At the r2SCAN meta-GGA level, the S_Ge–F_i center in alpha-Ge (trigonal C_3v center with net charge +1, cell parameters taken from experiment) (remark: the cell may be too small) shows a F-Ge bond distance at the defect in the 64-site cell with one k-point of 1.895 angstrom, a mean S–Ge distance over 3 neighbors of the defect S atom in a 64-site cell with one k-point of 2.454 angstrom and a net integrated spin magnetization of 0 μB.